{"compound": "Si(110) with a single hydrogen atom chemisorbed on each first-layer silicon atom", "system": "etch step (*Si)(*SiH)2Si• + HBr(g) → (*Si)(*SiH)2SiBr + H(g) (the dangling bond taking Br from HBr), lateral cell size: 1.25 nm²", "method": "RPBE//r2SCAN+rVV10", "remark": "r2SCAN+rVV10 missed its lab check on barriers; a lower path may exist; no saddle was found; semilocal DFT tends to lower or remove radicals' barriers", "activation barrier relative to the adsorbed reactants [eV]": 0.71}
{"compound": "one N2 molecule on an unsupported monolayer of h-BN perforated by an N-centred four-atom vacancy cluster with 6 singly H-capped rim atoms", "method": "r2SCAN+rVV10", "remark": "r2SCAN+rVV10 missed its lab check on the few such cases measured", "permeation transition-state energy relative to the gas phase [eV]": 1.34, "energy of the physisorbed state relative to the separated adsorbate and surface [eV]": -0.160, "energy barrier Eb for crossing the membrane from the physisorption well [eV]": 1.50}
{"compound": "gaseous AlMe(NCO)", "system": "name: (isocyanato)(methyl)aluminium", "method": "G0W0@ωB97X-D3(BJ)//ωB97X-D3(BJ)", "remark": "not checked against measurements", "binding energy of the occupied level numbered 1 from the HOMO, degenerate sets counted once [eV]": 8.1, "binding energy of the occupied level numbered 2 from the HOMO, degenerate sets counted once [eV]": 11.3, "binding energy of the occupied level numbered 3 from the HOMO, degenerate sets counted once [eV]": 11.5, "binding energy of the occupied level numbered 4 from the HOMO, degenerate sets counted once [eV]": 12.2, "binding energy of the occupied level numbered 5 from the HOMO, degenerate sets counted once [eV]": 14.4, "binding energy of the occupied level numbered 6 from the HOMO, degenerate sets counted once [eV]": 15.7}
{"compound": "α-quartz silica", "system": "defect pair of K at an interstitial site and C replacing Si, charge 0, spin 1/2, about C1 symmetry, nucleus: Si with 4 O at 1.60 to 1.62 Å, 2.86 Å from the atom with the most spin", "method": "r2SCAN on HSE06 geometries", "remark": "the isotropic part lacks core polarization", "isotropic part of the ²⁹Si hyperfine tensor [MHz]": -43.7, "b(²⁹Si) (A∥ = a + 2b) [MHz]": -3.30}
{"compound": "antipolar orthorhombic (Pbca) ZrO2 with Ba on 6.25% of the cation sites and Ta on 12.5% of the cation sites", "system": "stress-free, one quasi-random Zr26Ta4Ba2O64 cell", "method": "GGA-PBEsol", "remark": "not checked against measurements", "pseudocubic lattice parameter, shortest axis [Å]": 5.053, "intermediate axis length of the pseudocubic unit cell [Å]": 5.101, "longest pseudocubic lattice parameter [Å]": 5.276}
{"compound": "Au on Si's site near the interface of pseudomorphic Si0.75Ge0.25 on Si(001)", "system": "d = 2.0 Å into Si from interface 1, 4 bonded Si neighbours", "method": "HISS", "remark": "one site in one model", "Hubbard U of the defect level, U_eff, with q = +1 as the middle charge state [eV]": 0.42, "Hubbard U of the defect level, U_eff, with q = 0 as the middle charge state [eV]": 0.42, "Hubbard U of the defect level, U_eff, with q = -1 as the middle charge state [eV]": 0.57}
{"compound": "PtAl", "space_group": "P213, No. 198", "system": "free-standing (100) nanofilm (thickness 0.73 nm), 6 atomic planes, Al/Pt termination top and bottom (cut 0.92 Å above the next Al/Pt plane), top face with an ordered F layer of 4.2 nm⁻², 300 K, I ∥ the less conductive in-plane <100> axis, sphere-projected", "method": "r²SCAN", "fraction of the ballistic conductance carried by layer 6 from the top (Al/Pt) [%]": 14.8}
{"compound": "m-HfO2(-111) surface, modified from bare by replacing O with 2 Br (0.8 nm⁻²)", "system": "recoil ejection of HfBr from the surface, single trajectory, E_recoil = 20.61 eV, HfBr with its bridging ligands kicked collectively along the outward normal, 6 Hf–O + 1 Br–Hf bonds to the surface, Hf depth 2.67 Å below the top atom, cell area 1.31 nm², 0 K, leaving fragment = kicked atoms + ligands still attached − any lost", "method": "r2SCAN molecular dynamics", "maximum restoring force on the departing fragment [eV/Å]": 6.20, "rise of the leaving fragment at the point of greatest force pulling it back [Å]": 0.65}
{"compound": "beta-Si3N4", "space_group": "P63/m", "system": "Cd on Si's site, charge -2, no free-carrier scattering, 1e20 defects/cm³, averaged over directions", "method": "HSE06 (partly with r2SCAN force constants) + T-matrix and Boltzmann transport", "remark": "the same calculation in r2SCAN missed its lab check on dopants that give free carriers; this method makes the pure crystal's conductivity far too high", "κL (300 K, defect mass perturbation only) [W m⁻¹ K⁻¹]": 88.9}
{"compound": "an N vacancy with added H near the interface of Al2O3 on GaN(0001)", "system": "4.1 Å into the GaN from interface 1, the Ga face, (0001), of GaN against Al2O3", "method": "HSE", "remark": "one site in one model", "net spin moment of the cell at charge +1 [μB]": 1, "H–Ga bond length, the shortest bond of the H atom, in charge state +1 [Å]": 1.745, "intrinsic atomic orbital (IAO) partial charge of H in charge state +1 [e]": -0.14, "largest atomic Hirshfeld spin population, on Ga, charge state +1 [μB]": 0.21}
{"compound": "a-InGaZnO (In:Ga:Zn = 1:2:1)", "system": "Ga atom (bonded to 4 O; 3.74 Å from the defect) at an O vacancy (charge +2; the missing O was bonded to 2 Ga and 1 Zn; nearest metals Ga at 2.5 Å, Zn at 2.7 Å, Ga at 2.7 Å, Ga at 2.9 Å and Ga at 3.1 Å)", "method": "LAK on r2SCAN geometries", "remark": "such values missed their lab check; a learned potential made the glass", "⁷¹Ga quadrupolar coupling constant C_Q [MHz]": -22.8}
{"compound": "rhodium (100) surface with adsorbed SiF", "system": "periodic surface cell of 1.16 square nanometres", "method": "rev-vdW-DF2", "Φ(θ = 0.9 nm⁻²) [eV]": 5.65, "average QTAIM (Bader) charge per adsorbate at 0.9 nm⁻² [e]": 0.61, "Φ(θ = 5.2 nm⁻²) [eV]": 6.48, "average QTAIM (Bader) charge per adsorbate at 5.2 nm⁻² [e]": 0.68, "Φ(θ = 7.7 nm⁻²) [eV]": 6.71, "average QTAIM (Bader) charge per adsorbate at 7.7 nm⁻² [e]": 0.74}
{"compound": "Ta diffusion in bulk Ir", "method": "RPBE", "remark": "the same calculation in r2SCAN missed its lab check", "excess energy of Ta on a substitutional site over the most favorable Ta configuration there [eV]": 0.00, "energy of the Ta_Ir–V_Ir pair relative to the most stable Ta state there [eV]": 1.46}
{"compound": "single Ti adatom at a triangular-microfacet step edge (B step) on the (0001) face of Os", "method": "r2SCAN+rVV10", "nearest-neighbour distance to Os at the foot of the step [Å]": 2.45, "Bader charge at the step's foot [e]": 1.29, "size of the Hirshfeld local spin moment at the step foot [μB]": 0.00}
{"compound": "MgZn3Se4", "space_group": "P-43m, No. 215", "system": "B replacing Se, ordered alloy", "method": "r2SCAN with HSE06 band edges + a polaron self-interaction correction", "remark": "may be too deep; the host's gap may be too narrow", "E(0/-) - E_VBM [eV]": 1.32, "E_CBM - E(0/-) [eV]": 1.32}
{"compound": "C-type scandium oxide", "system": "vacancy on the Sc sublattice, 6-coordinate Sc site, mean Sc–O bond length 2.12 Å, spin-only moments 1 μB (charge -2) and 0 μB (charge -3)", "method": "HSE06 + one-dimensional multiphonon theory", "remark": "one charge is never the lowest (negative U); the carrier changes its orbital on the way; from an extrapolated curve; other routes probably dominate; such values missed their lab check badly, and real capture can be far faster", "σp (direct multiphonon, 300 K, q = -3) [cm²]": 2.7e-15, "σp (direct multiphonon, 150 K, q = -3) [cm²]": 5e-15, "σp (direct multiphonon, 450 K, q = -3) [cm²]": 2e-15, "direct multiphonon hole capture coefficient at 300 K for the defect in charge state -3 [cm³/s]": 1.2e-08, "thermal activation energy of σp near 300 K, hole capture by the defect in charge state -3 [eV]": -0.02}
{"compound": "molybdenum monocarbide", "space_group": "P-6m2, No. 187", "system": "migration of the Au interstitial", "method": "r²SCAN", "Bader charge on Au at the saddle point [e]": -0.48, "magnetic moment of Au at the transition state [μB]": 0, "saddle-point relaxation volume [Å3]": 24.8, "minimum Au-C distance at the transition state [Å]": 2.07, "minimum Au-Mo distance at the transition state [Å]": 2.37}
{"compound": "wet-etch step in which aqueous F⁻ together with NH4⁺ breaks the Si-Ge bond of SiH3-GeH3 (cluster model for SiGe)", "system": "associative route in 1 M pre-associated etchant with 3 extra explicit solvent waters", "method": "DLPNO-CCSD(T)/CBS//B3LYP-D4 plus ωB97M-V/SMD solvation", "remark": "this method missed its lab check; ωB97M-V's barriers for Ge and SiGe are far above those from measured etch rates", "effective activation Gibbs energy at 25 °C (maximum rise above the lowest preceding minimum, reactants included) [kJ/mol]": 84.1, "log10 of the pseudo-first-order Eyring rate constant per bond in s⁻¹ at 25 °C and 1 mol/L preassociated etchant": -1.9}
{"compound": "Hf-O bond-breaking step in wet etching of HfO2 (modeled by the Hf(OH)3-OHf(OH)3 cluster) by liquid water", "system": "hydrolysis pathway, in pure water, 2 extra water molecules treated explicitly", "method": "PBE0-D3(BJ)/SMD//B3LYP-D4", "remark": "this method missed its lab check; includes the metal's uptake of water; the metal may hold too few waters; forms with a further bridge, which can be much lower, were left out", "reactant-complex free energy at 25 °C, referenced to the free reactants [kJ/mol]": -61.8, "transition-state Gibbs energy with respect to the separated reactants (Hf–O scission, 25 °C) [kJ/mol]": -17.1, "ΔG(separated reactants → product complex) at 25 °C [kJ/mol]": -22.1}
{"compound": "gallium nitride", "system": "defect pair of Ca replacing Ga and Al replacing Ga, charge 0, spin 1/2, about C1 symmetry, nucleus: Ga with 4 N at 1.92 to 1.96 Å, 1.96 Å from the atom with the most spin", "method": "r2SCAN on HSE06 geometries", "⁶⁹Ga quadrupole coupling constant [MHz]": 17.9, "Voronoi spin population of the atom [electrons]": -0.008}
{"compound": "wurtzite beryllium oxide", "space_group": "P63mc, No. 186", "system": "vacancy on the O sublattice, N↑ − N↓ equivalent to 0 μB at q = -2 and 1 μB at q = -3", "method": "HSE", "remark": "a lower electronic state was found; one charge is never the lowest (negative U); one vibration describes it poorly; such barriers missed their lab check, and real ones can be far lower", "classical electron-capture energy barrier from the crossing of the configuration-coordinate curves, initial charge -2 [eV]": 0.16, "Marcus-theory energy barrier to electron capture, initial charge -2 [eV]": 0.18}
{"compound": "glassy Hf2Si2O5N2", "system": "reaction Si-O + NH3 → Si-NH2 + H-O of one molecule with one Si-O bond, one representative bond, r = 1.59 Å, attacked atom Si (neighbors O ×4), leaving atom O (neighbors Si ×1, Hf ×1, bond angle 129°)", "method": "r2SCAN on r2SCAN+rVV10 geometries", "remark": "not checked against measurements; a learned potential made the glass; other bonds change too; the search is unsure in glasses with a metal", "encounter complex energy relative to the infinitely separated molecule and glass [eV]": 1.73}
{"compound": "aqueous cleavage of the Ti-N bond of Ti(NH2)3-NHTi(NH2)3 (a cluster model of a nitrogen-rich nitride of Ti) by H2O2 (keeping its O-O bond)", "system": "3 additional explicit water molecules, 1 M etchant, pathway in which the metal first binds the incoming group", "method": "ωB97M-V/SMD//B3LYP-D4", "remark": "this method missed its lab check; the metal has fewer neighbors than in many solids, so may react far more easily than its film; the metal may hold too few waters; ωB97M-V's barriers on metals are below measured ones; forms with a further bridge, which can be much lower, were left out", "in vacuo electronic energy contribution to the free energy of activation at 25 °C [kJ/mol]": 55.0, "solvation contribution to the Gibbs free energy of activation (implicit solvent, 25 °C) [kJ/mol]": -19.3, "zero-point energy contribution to the Gibbs free energy of activation at 25 °C [kJ/mol]": -3.1, "thermal contribution to the activation enthalpy (excluding zero-point energy) at 25 °C [kJ/mol]": -0.8, "−TΔ‡S (25 °C) [kJ/mol]": -0.7}
{"compound": "B diffusion along the symmetrical [1-10] tilt boundary (Σ = 3, (111) boundary plane) in face-centred cubic Cu", "method": "RPBE", "remark": "the same calculation in r2SCAN missed its lab check", "Em(B_i) along [1-10] [eV]": 0.69, "Em(B_i) along [11-2] [eV]": 0.69}